DFT results

compound  space group  method  incompressibility [GPa]
MnCoFePt5Pd2Ni2  Pm  MACE-MPA-0 (machine-learned potential)  198